Crystal, Symmetry, Case, Functional, Remark, Heat of formation [eV/atom]
Be4CuCd, F-43m, -, PBEsol, doubtful: it includes the strain energy of another functional's geometry, 0.04
GeSb2Se4, -, two-dimensional structure, rSCAN, doubtful: it includes the strain energy of another functional's geometry, -0.21
LiAgF2, P63/mmc, -, PBEsol, -, -1.93
Nb3Au, Pm-3n, -, PBE, -, -0.12